Simulation summary

r2SCAN predicts that Mg2AgAu3 [P4/mmm, No. 123] has an interband contribution to ε2 at 0.5 eV of 86, an interband contribution to ε2 at 0.75 eV of 40, an interband contribution to ε2 at 1 eV of 34, an interband contribution to ε2 at 1.25 eV of 25, an interband contribution to ε2 at 1.5 eV of 21 and an interband contribution to ε2 at 2 eV of 9.2.
r2SCAN predicts that Sr2Cu2Sn3 [Cmcm] has an interband contribution to ε2 at 3 eV of 13 and an interband contribution to ε2 at 5 eV of 6.3.
r2SCAN gives Y3C2Bi [P63/mmc, No. 194] an interband contribution to ε2 at 0.5 eV of 10, an interband contribution to ε2 at 0.75 eV of 15, an interband contribution to ε2 at 1 eV of 8.3, an interband contribution to ε2 at 1.25 eV of 5.8, an interband contribution to ε2 at 1.5 eV of 5.8 and an interband contribution to ε2 at 2 eV of 9.1.
r2SCAN gives ScPt6Cu [P4/mmm, No. 123] an interband contribution to ε2 at 3 eV of 17 and an interband contribution to ε2 at 5 eV of 7.7.
r2SCAN gives BaPd2In3 [Cmcm] an interband contribution to ε2 at 0.5 eV of 65, an interband contribution to ε2 at 0.75 eV of 45, an interband contribution to ε2 at 1 eV of 24, an interband contribution to ε2 at 1.25 eV of 20, an interband contribution to ε2 at 1.5 eV of 20 and an interband contribution to ε2 at 2 eV of 15.
r2SCAN gives Ta6O13 [C2/m, No. 12] an interband contribution to ε2 at 0.5 eV of 14, an interband contribution to ε2 at 0.75 eV of 7.8, an interband contribution to ε2 at 1 eV of 4.7, an interband contribution to ε2 at 1.25 eV of 4.9, an interband contribution to ε2 at 1.5 eV of 5.0 and an interband contribution to ε2 at 2 eV of 1.7.
r2SCAN predicts that Pd7CuAs2 [I4/mmm] has an interband contribution to ε2 at 3 eV of 12 and an interband contribution to ε2 at 5 eV of 5.2.
r2SCAN gives Y2RhZn6 [P-3m1] an interband contribution to ε2 at 0.5 eV of 70, an interband contribution to ε2 at 0.75 eV of 48, an interband contribution to ε2 at 1 eV of 41, an interband contribution to ε2 at 1.25 eV of 35, an interband contribution to ε2 at 1.5 eV of 29 and an interband contribution to ε2 at 2 eV of 19.
r2SCAN predicts that HfPtGa [P-62m, No. 189] has an interband contribution to ε2 at 0.5 eV of 1.9, an interband contribution to ε2 at 0.75 eV of 5.0, an interband contribution to ε2 at 1 eV of 12, an interband contribution to ε2 at 1.25 eV of 26, an interband contribution to ε2 at 1.5 eV of 23 and an interband contribution to ε2 at 2 eV of 21.
r2SCAN gives DyPtAl [Pnma, No. 62] an interband contribution to ε2 at 3 eV of 11 and an interband contribution to ε2 at 5 eV of 7.0.
r2SCAN predicts that ScCo4Zn [F-43m, No. 216] has an interband contribution to ε2 at 0.5 eV of 74, an interband contribution to ε2 at 0.75 eV of 75, an interband contribution to ε2 at 1 eV of 54, an interband contribution to ε2 at 1.25 eV of 31, an interband contribution to ε2 at 1.5 eV of 32 and an interband contribution to ε2 at 2 eV of 19.
r2SCAN gives LaPt [Cmcm, No. 63] an interband contribution to ε2 at 0.5 eV of 30, an interband contribution to ε2 at 0.75 eV of 18, an interband contribution to ε2 at 1 eV of 13, an interband contribution to ε2 at 1.25 eV of 9.4, an interband contribution to ε2 at 1.5 eV of 7.6 and an interband contribution to ε2 at 2 eV of 12.